{"compound": "aqueous-phase hydrolysis of the In-N linkage by water in the In(OH)₂(H₂O)-NH₂ cluster representing InN", "system": "hydrolytic cleavage in neat water with 3 additional explicit waters", "method": "ωB97M-V/C-PCM//B3LYP-D4", "remark": "this method missed its lab check; the change with temperature is unreliable; the metal has fewer neighbors than in many solids, so may react far more easily than its film; the metal may hold too few waters; ωB97M-V's barriers on metals are below measured ones", "log10(k_Eyring/s⁻¹) per bond at 80 °C in pure water": 6.5, "log10(k_Eyring/s⁻¹) per bond at 160 °C in pure water": 6.8}
{"compound": "SiOCH, modeled as methylated amorphous SiO₂ with 2.8 Si-CH₃ and 1.4 OH per nm²", "system": "reaction [C7H5O2]* + Ru(tmm)(CO)3 → [C7H5O2]Ru(tmm)(CO)2* + CO (Ru(tmm)(CO)3 = tricarbonyl(trimethylenemethane)ruthenium) at a full inhibitor layer of benzoic acid (bound by PhCOOH + OH* → C7H5O2* + H2O; 0.7 per nm²), 1.45 nm² of surface per supercell", "method": "rev-vdW-DF2//r2SCAN+rVV10", "remark": "not checked against measurements; an unconfirmed saddle; one patch of a glass that a learned potential made; the slab may have a lower form", "ΔE‡ relative to the separated reactants [eV]": 1.36, "surface reaction barrier starting from the adsorbed state [eV]": 1.91}
{"compound": "surface reaction SiH₂OC(CH₃)(CHC(CH₃)(O))(ads) → SiHOC(CH₃)(CHC(CH₃)(O))(ads) + H(ads) on CsCl-type RuSi(110) with Ru/Si termination", "method": "optB88-vdW//rev-vdW-DF2", "remark": "the same calculation in rev-vdW-DF2 missed its lab check", "activation energy (Ea) relative to the adsorbed reactant state [eV]": 0.48}
{"compound": "hydroxylated anatase TiO₂(001) at a terminal OH coverage of 4.7 nm⁻²", "system": "Hf atom (in C11H24HfN3; bonded to 3 N and 5 C, and to O of the surface) of reacted HfCp(NMe2)3 (turned into C11H24HfN3 (with H from the slab, on O)), adsorbate coverage of 0.78 per nm²", "method": "PBEsol ΔSCF on r2SCAN+rVV10 geometries", "remark": "not checked against measurements; the real surface's full reconstruction is left out; other products may be lower; less sure for a transition metal in a compound", "ΔBE(Hf 4f7/2) relative to Hf bonded to 3 N and 5 C in HfCp(NMe2)3(g) [eV]": 0.40}
{"compound": "gaseous IrI(CO)⁻", "system": "doublet, anion of: carbonyliodoiridium", "method": "ωB97X-D3(BJ)", "Hirshfeld partial charge on iridium [e]": -0.25, "Hirshfeld partial charge on iodine [e]": -0.46, "sum of Hirshfeld atomic charges over the CO ligand [e]": -0.29, "Hirshfeld spin density on Ir": 1.04, "Hirshfeld spin density on I": 0.01, "carbonyl ligand Hirshfeld spin population": -0.05}
{"compound": "Si(100)-(2×1):Cl with one Cl on each dimer atom", "system": "etch step (*Si)2GeCl2 → the surface without it + GeCl2(g) (GeCl2 leaving; once the site has reacted with 1 Cl2; Ge in place of the reacting Si atom), periodic surface cell, 1.18 nm² in area", "method": "rev-vdW-DF2//r2SCAN+rVV10", "remark": "r2SCAN+rVV10 missed its lab check on barriers; includes the strain of a crowded layer", "activation energy [eV]": 0.94, "reverse activation barrier relative to the adsorbed products [eV]": 0.87}
{"compound": "gaseous ZrCl3(SMe)", "system": "name: trichloro(methanethiolato)zirconium", "method": "ωB97X-D3(BJ)", "minimum Zr–Cl distance between central atom and ligand [angstrom]": 2.315, "largest Zr–Cl separation between centre and ligand [angstrom]": 2.334, "Zr–S distance [angstrom]": 2.365, "Cl-Zr-Cl bond angle (min.) [deg]": 110, "maximum Cl-Zr-Cl angle [deg]": 111, "smallest Cl–Zr–S bond angle [deg]": 106}
{"compound": "CH₃Cl(a) → CH₃(a) + Cl(a) on the Co(0001) facet", "method": "harmonic transition-state theory on optB88-vdW//rev-vdW-DF2", "remark": "the same calculation in rev-vdW-DF2 missed its lab check on barriers", "log10(k1/s⁻¹), forward step, T = 200 °C": 9.1, "log10(k1/s⁻¹), forward step, T = 300 °C": 9.9, "log10(k1/s⁻¹), forward step, T = 400 °C": 10.5, "log10 of the backward rate constant in site⁻¹ s⁻¹ at 300 °C and unit coverages": -3.2, "log10 of the reactive sticking coefficient at 300 °C": -1.0}
{"compound": "Pd(100) substrate with a pseudomorphic Mo coating", "system": "1 monolayer", "method": "r2SCAN+rVV10", "remark": "the slab's magnetism may be an artefact", "WF [eV]": 5.15, "shortest adlayer–Pd(substrate) interatomic distance, first adlayer [angstrom]": 2.70, "mean Bader charge per first-layer atom [e]": 0.35, "unsigned Hirshfeld spin moment per atom in the outermost layer [Bohr magnetons]": 0.00, "surface d-band center vs. EF, top layer [eV]": -0.20}
{"compound": "(2×2) phase of fcc-site O on Ir(111) at 1/4 ML coverage", "system": "surface Ir atom (bonded to H and 9 Ir; 1.2 Å below the adsorbate-free surface's top heavy atom) beside intact adsorbed SiMe3(NMe2), adsorbate coverage of 0.98 per nm²", "method": "PBEsol ΔSCF on r2SCAN+rVV10 geometries", "remark": "its lab check passed, but had no case like this; at best metastable, as a reacted form is lower", "binding energy Eb of the iridium 4f7/2 level with respect to the Fermi energy after calibration to one experimental line [eV]": 60.35, "Ir 4f7/2 core-level shift with respect to the substrate line [eV]": -0.46}
{"compound": "zinc-blende AsGa", "system": "Fe_{Ga}, neutral charge state, spin magnetic moment 5 μB", "method": "DFT (r2SCAN)", "Fe–As distance to the 4 nearest As neighbors [angstrom]": 2.43, "longitudinal force constant ΦL(Fe–As) for the 4 As atoms nearest to Fe [eV/Å²]": 5.5}
{"compound": "Ni(PF₃)₃···H₂O precursor complex on the gas-phase oxidative-addition pathway to NiH(OH)(PF₃)₃", "system": "multiplicity: singlet", "method": "PBE0-D3(BJ)//ωB97X-D3(BJ)", "remark": "not checked against measurements", "H_rel (298 K, separated reactants as zero) [kJ mol⁻¹]": -45.4}
{"compound": "bare monoclinic HfO2(-111)", "system": "ordered monolayer of the carboxylic acid C11H5F17O2 (R-COOH → RCOO* + H*, R = 1H,1H,2H,2H-perfluorodecyl, H* on a surface anion), 2.29 molecules per nm², 1 per cell", "method": "rev-vdW-DF2", "remark": "not checked against measurements", "reaction energy per molecule relative to the uncoated surface and gas-phase molecules (negative = favorable) [eV]": -3.17, "SAM formation energy per area vs the unfunctionalized surface and gas-phase precursor (favorable when negative) [eV/nm²]": -7.3}
{"compound": "amorphous InGaZnO4 (cooled at 270 K/ps)", "system": "Ga atom (neighbours O at 1.84, 1.85, 1.99 and 2.10 Å; nearest metal In at 2.98 Å; 2.04 Å from the defect) with the most spin in its sphere at an O vacancy (charge +1; the missing O was bonded to 2 In and 1 Ga; nearest metals Ga at 2.0 Å, In at 2.3 Å, In at 2.6 Å, Zn at 2.8 Å and In at 3.1 Å)", "method": "DFT (r2SCAN)", "remark": "not checked against measurements; a learned potential made the glass; this method's Ga and In couplings were 30 to 70% too small in two measured radicals; the isotropic part lacks core polarization; this form is never the stable one in HSE06", "isotropic ⁶⁹Ga hyperfine interaction A_iso [MHz]": 909, "smallest-magnitude ⁶⁹Ga A-tensor principal value [MHz]": 880, "principal ⁶⁹Ga HFCC (middle in magnitude) [MHz]": 882, "principal value of A(⁶⁹Ga) with the largest magnitude [MHz]": 966}
{"compound": "amorphous Si₃N₄ with 4.3×10¹⁴ cm⁻² NH₂ and 4.3×10¹⁴ cm⁻² NH", "system": "reaction N-H* + Ti(NMe2)4 → N-Ti(NMe2)3* + HNMe2 (Ti(NMe2)4 = tetrakis(dimethylamido)titanium), 1.16 nm² supercell, gas pressure 10 Pa", "method": "transition-state theory on ωB97M-V//r2SCAN+rVV10", "remark": "r2SCAN+rVV10 missed its lab check on sticking probabilities; its edge-sharing tetrahedra may be unusually reactive; one patch of a glass that a learned potential made; the slab has a lower form", "log10 of the site-normalised net rate (s⁻¹) at 150 °C, parallel reactions not considered": 0.2, "log10 of the site-normalised net rate (s⁻¹) at 250 °C, parallel reactions not considered": -0.7, "log10 of the site-normalised net rate (s⁻¹) at 350 °C, parallel reactions not considered": -1.2, "log10 of the site-normalised net rate (s⁻¹) at 450 °C, parallel reactions not considered": -1.5}
{"compound": "bare AlN(10-10)", "system": "band of the rock of CH3 bonded to Al and Si (mixed with the rock of CH3 bonded to Si; skeletal bend at Al bonded to four N; one mode per cell) at the reacting site after the step SiMe3(NMe2) → SiMe3* + NMe2*, computational cell 0.9 nm² in area", "method": "r2SCAN+rVV10", "remark": "the product may have lower forms", "contribution of the assigned motion to the band [%]": 29}
{"compound": "gaseous TiCp2Cl2", "system": "name: dichlorobis(cyclopentadienyl)titanium", "method": "ωB97X-D3(BJ)", "minimum Ti–C distance between central atom and ligand [angstrom]": 2.338, "largest Ti–C separation between centre and ligand [angstrom]": 2.389, "titanium–chlorine distance (centre to ligand) [angstrom]": 2.320, "chlorine–titanium–chlorine angle [deg]": 96, "minimum Cl–Ti–Cp angle [deg]": 105, "maximum Cl–Ti–Cp angle [deg]": 107}
{"compound": "amorphous Si2N2O with 1.7 NH2, 3.4 OH and 3.4 NH per nm²", "system": "reaction N-H* + PH2(tBu) → N-PH(tBu)* + H2 (PH2(tBu) = (tert-butyl)phosphine), 1.18 nm² cell", "method": "HSE06-D3(BJ)//r2SCAN+rVV10", "remark": "not checked against measurements; its edge-sharing tetrahedra may be unusually reactive; one patch of a glass that a learned potential made; the gaseous product is hardly bound there; the slab has a lower form", "reaction energy with the products still adsorbed, referenced to the separated reactants [eV]": -0.02}
{"compound": "gas-phase reaction InMe → In + Me", "method": "ωB97M(2)//PBE0-D3(BJ)", "remark": "not checked against measurements; spin-orbit coupling is treated only roughly", "bond dissociation enthalpy at 298 K [kJ mol⁻¹]": 218.6}
{"compound": "CH₂CNHCH(a) → CH₂CNHC(a) + H(a) on the Rh(111) facet", "method": "r2SCAN+rVV10//rev-vdW-DF2", "remark": "the same calculation in rev-vdW-DF2 missed its lab check; the slab's lower magnetic state isn't used", "activation energy (Ea) relative to the adsorbed reactant state [eV]": 0.66}
{"compound": "Si₃H₈ on Si-terminated Mo₃Si(110)", "method": "rev-vdW-DF2", "remark": "this method missed its lab check on binding energies", "harmonic-oscillator adsorption free energy at 10 Pa, 200 °C [eV]": -0.71, "harmonic-oscillator adsorption free energy at 10 Pa, 300 °C [eV]": -0.41, "harmonic-oscillator adsorption free energy at 10 Pa, 400 °C [eV]": -0.10}
{"compound": "magnesium- and titanium-codoped wurtzite AlN, with 16.7% and 16.7% of cation sites occupied, respectively", "system": "(0001) film, equibiaxial strain -1%, one SQS realization, cell contents Al₃₂Mg₈Ti₈N₄₈", "method": "r2SCAN+rVV10", "V/N_cation [Å^3]": 21.75, "ratio of lattice constants c/a": 1.601, "mean internal coordinate u": 0.3827, "σin-plane, mean (+ tensile, − compressive) [GPa]": -3.8}
{"compound": "dissociative electron capture by gaseous CrOF₃ to give CrF₃⁻ and atomic oxygen", "method": "r2SCAN-D4//ωB97X-D3(BJ)", "remark": "not checked against measurements", "0 K thermochemical limit for the reaction [eV]": 2.60}
{"compound": "amorphous In2O3", "system": "O atom (bonded to 4 In at 2.08 to 2.26 Å), defect-free, quenched sample 3", "method": "LAK on r2SCAN geometries", "remark": "such values missed their lab check; a learned potential made the glass", "¹⁷O quadrupole coupling C_Q (eQV_zz/h) [MHz]": 1.49}